C-decorated Σ9 (221)[1-10] symmetric tilt grain boundary in fcc Cu, solute coverage of 1.3 nm⁻² by RPBE (remark: the same calculation in r2SCAN missed its lab check) -> solute segregation energy from its most stable site in bulk Cu to the most favourable segregation site (negative for exothermic segregation) -0.42 eV